defect complex of an oxygen vacancy and an added fluorine atom near the a-La₂O₃/a-SiO₂ heterointerface, 0.3 Å into the amorphous SiO2 from interface 1
functional: HSE06
remark: one site in one model; includes a wider rearrangement of the stack; its depth differs with its charge; not checked against measurements
fluorine binding energy with respect to interstitial F 4.8 Å into amorphous SiO₂ (positive = bound), Fermi level at the conduction-band minimum of amorphous La₂O₃: 0.91 eV